First-principles data

Task: estimate the r²SCAN+rVV10 result for Ru adatom on free-standing graphene with a 21.8° tilt grain boundary of pentagon-heptagon pairs (remark: not checked against measurements).
Answer: permeation barrier across the sheet, referenced to the lowest-energy site 4.83 eV

Q: What does rev-vdW-DF2 on r²SCAN+rVV10 geometries give for single Zn atom on suspended single-layer GaSe with one V_Se in the top face (remark: not checked against measurements; a lower state that displaces an atom of the sheet isn't counted)?
A: The permeation barrier across the sheet, referenced to the lowest-energy site is 1.05 eV.

Task: estimate the rev-vdW-DF2 on r²SCAN+rVV10 geometries result for single Re atom on freestanding 1H-WS2 monolayer with two adjacent S column vacancies (four S atoms missing) (remark: not checked against measurements; leaving the opening costs more; at its deepest site the atom has taken the place of one W, which it pushed off).
Answer: permeation barrier across the sheet, referenced to the lowest-energy site 1.89 eV

Task: estimate the HSE06+rVV10 on r²SCAN+rVV10 geometries result for single Sr atom on suspended single-layer InSe with one V_Se in the top face (remark: not checked against measurements; leaving the opening costs more; a lower state that displaces an atom of the sheet isn't counted).
Answer: permeation barrier across the sheet, referenced to the lowest-energy site 1.25 eV